Simulation summary

Calculations on InGa2AlP4 (P-42m) with SOGGA11 yield a shear modulus (Hill average) of 35.60 GPa, a Young's modulus (Hill average) of 93.07 GPa, an elastic constant C11 of 111.4 GPa, an elastic constant C12 of 63.93 GPa and an elastic constant C13 of 64.10 GPa.
Calculations on Ni2CuAl4 (R3m, rhombohedral) with MACE-MPA-0 (machine-learned potential) yield a shear modulus (Hill average) of 38.88 GPa, a Young's modulus (Hill average) of 104.4 GPa, an elastic constant C11 of 139.9 GPa, an elastic constant C12 of 87.75 GPa, an elastic constant C13 of 79.76 GPa and an elastic constant C33 of 239.7 GPa.
Calculations on Fe4Ga3Si (Im-3m, cubic) with MACE-MPA-0 (machine-learned potential) yield a shear modulus (Hill average) of 75.41 GPa, a Young's modulus (Hill average) of 195.8 GPa, an elastic constant C11 of 221.3 GPa, an elastic constant C12 of 132.2 GPa, an elastic constant C44 of 107.3 GPa and a Poisson's ratio (Hill average) of 0.298.
Calculations on K2TlInSb2 (Cm, monoclinic) with PET-MAD-S 1.6 (machine-learned potential) yield a shear modulus (Hill average) of 8.70 GPa, a Young's modulus (Hill average) of 22.79 GPa, a Poisson's ratio (Hill average) of 0.309, a longitudinal speed of sound in a polycrystal of 2.572 km/s, a transverse speed of sound in a polycrystal of 1.352 km/s and an elastic Debye temperature of 134.8 K.
With GFN1-xTB (tight binding), we obtain for Pb5HgSeTe5 (P3m1, trigonal) a shear modulus (Hill average) of 41.73 GPa, a Young's modulus (Hill average) of 108.4 GPa, an elastic constant C11 of 140.7 GPa, an elastic constant C12 of 45.30 GPa, an elastic constant C13 of 80.45 GPa and an elastic constant C33 of 119.0 GPa.
With PET-OMat-S (machine-learned potential), we obtain for Ba6AlPbSb (P-6) a shear modulus (Hill average) of 10.58 GPa, a Young's modulus (Hill average) of 27.08 GPa, an elastic constant C11 of 34.62 GPa, an elastic constant C12 of 18.51 GPa, an elastic constant C13 of 12.03 GPa and an elastic constant C33 of 31.46 GPa.
Calculations on Ni7Pb (P-6m2, hexagonal) with SevenNet-0 (machine-learned potential) yield a shear modulus (Hill average) of 48.10 GPa, a Young's modulus (Hill average) of 130.8 GPa, an elastic constant C11 of 195.3 GPa, an elastic constant C12 of 122.0 GPa, an elastic constant C13 of 119.8 GPa and an elastic constant C33 of 310.8 GPa.
With SevenNet-l3i5 (machine-learned potential), we obtain for GdPtAl4Ge2 (R-3m) a shear modulus (Hill average) of 25.93 GPa, a Young's modulus (Hill average) of 71.07 GPa, an elastic constant C11 of 129.6 GPa, an elastic constant C12 of 77.51 GPa, an elastic constant C13 of 71.50 GPa and an elastic constant C33 of 123.0 GPa.